Simulation summary

NaScZr2N4 (space group R-3m), neutral N vacancy, N-rich
functional: PBEsol
defect formation energy: 3.16 eV